Computed values

crystal	space group	theory	result
BaInSn	P3m1, No. 156	DFT (r2SCAN)	total DOS at the Fermi energy calculated with SOC 0.42 per eV per atom
Zr₂IrIn	P4/mmm, No. 123	DFT (r2SCAN)	total DOS at the Fermi energy calculated with SOC 0.54 per eV per atom
YPtAl₁₁	C2/m, No. 12	DFT (r2SCAN)	total DOS at the Fermi energy calculated with SOC 0.44 per eV per atom; SOC-corrected cohesive energy 4.03 eV per atom
K₃NpZr₂Te₆	P-1, No. 2	r²SCAN+rVV10	total DOS at the Fermi energy calculated with SOC 0.29 per eV per atom
Y₂TiIr₃Ge₄	P-4m2, No. 115	DFT (r2SCAN)	total DOS at the Fermi energy calculated with SOC 0.55 per eV per atom
Ti₅B₂Bi	I4/mcm, No. 140	DFT (r2SCAN)	total DOS at the Fermi energy calculated with SOC 0.88 per eV per atom
TiCrIrGa	F-43m, No. 216	DFT (r2SCAN)	total DOS at the Fermi energy calculated with SOC 0.31 per eV per atom
Hf₃Pd₂PtAl₃	P-6, No. 174	DFT (r2SCAN)	total DOS at the Fermi energy calculated with SOC 0.45 per eV per atom
BaAl₂Sn₂	P4/nmm, No. 129	DFT (r2SCAN)	total DOS at the Fermi energy calculated with SOC 0.34 per eV per atom
Mn₂AuC	P6₃/mmc, No. 194	DFT (r2SCAN)	total DOS at the Fermi energy calculated with SOC 0.37 per eV per atom
Au₆SnSb	I4/mmm, No. 139	DFT (r2SCAN)	total DOS at the Fermi energy calculated with SOC 0.19 per eV per atom
Sc2Pt3Al5	Cmc21	DFT (r2SCAN)	total DOS at the Fermi energy calculated with SOC 0.41 per eV per atom; SOC-corrected cohesive energy 5.20 eV per atom
CoIr₆Pt	C2/m, No. 12	DFT (r2SCAN)	total DOS at the Fermi energy calculated with SOC 0.94 per eV per atom; SOC-corrected cohesive energy 5.98 eV per atom
TiRhIrGe	I-4m2, No. 119	DFT (r2SCAN)	total DOS at the Fermi energy calculated with SOC 0.17 per eV per atom
SrY₆OsBr₁₂	R-3, No. 148	r²SCAN+rVV10	total DOS at the Fermi energy calculated with SOC 0.14 per eV per atom
MgTa₂Pd₉	P4/mmm, No. 123	DFT (r2SCAN)	total DOS at the Fermi energy calculated with SOC 0.22 per eV per atom
HfNbNi₂Si₄	P4mm, No. 99	DFT (r2SCAN)	total DOS at the Fermi energy calculated with SOC 0.34 per eV per atom; SOC-corrected cohesive energy 5.62 eV per atom
La₃Pt₈Ag	R3m, No. 160	DFT (r2SCAN)	total DOS at the Fermi energy calculated with SOC 0.58 per eV per atom
IrPdZnGa	F-43m, No. 216	DFT (r2SCAN)	total DOS at the Fermi energy calculated with SOC 0.39 per eV per atom
Y₆Sn₂SbSe₃	C2/m, No. 12	r²SCAN+rVV10	total DOS at the Fermi energy calculated with SOC 0.22 per eV per atom
TlAg₂PtBr₈	P-1, No. 2	r²SCAN+rVV10	total DOS at the Fermi energy calculated with SOC 0.24 per eV per atom
WCrB	Pnma, No. 62	DFT (r2SCAN)	total DOS at the Fermi energy calculated with SOC 0.60 per eV per atom; SOC-corrected cohesive energy 6.04 eV per atom
Y₁₁Pt₄Zn₉	Cmmm, No. 65	DFT (r2SCAN)	total DOS at the Fermi energy calculated with SOC 0.66 per eV per atom; SOC-corrected cohesive energy 3.96 eV per atom
Pd₉PtZn₂	P4/mmm, No. 123	DFT (r2SCAN)	total DOS at the Fermi energy calculated with SOC 1.16 per eV per atom